When Cs₅F₄Cl in No. 12 is calculated with PBEsol (remark: doubtful), the hole effective mass m_h* harmonically averaged over directions is 4.900 m_e.
When Ru₃W in No. 221 is calculated with HSE06, the DOS within ~0.2 eV of E_F is 0.710 states/eV per atom and the Fermi velocity averaged over the Fermi surface is 5.895 10⁵ m/s.
When SnWO₄ in No. 52 (+2.25% biaxial strain in the (100) plane) is calculated with HSE06, the min. optical phonon freq. at Γ (imag. as negative) is -57.26 cm^-1.
When InAgCl₄ in No. 82 is calculated with HSE06 (remark: doubtful: it relaxed to a cell whose proportions differ from the given one's by over 8%), the m_e* is 0.58 m_e.
We ran SevenNet-l3i5 (machine-learned potential) on InScNa₂I₄Br₂ in No. 2 and found that its min. optical phonon freq. at Γ (imag. as negative) is 29.99 cm^-1.
When In₃HfSc₂ in No. 123 is calculated with r2SCAN, the formation energy is -0.44 eV per atom.
When GaInCu₂Te₄ in No. 82 (+0.75% biaxial strain in the (110) plane) is calculated with MACE-MPA-0 (machine-learned potential), the min. optical phonon freq. at Γ (imag. as negative) is 55.18 cm^-1.
We ran PBEsol on ZnNi₂Sc₃ in No. 123 and found that its min. optical phonon freq. at Γ (imag. as negative) is 93.89 cm^-1.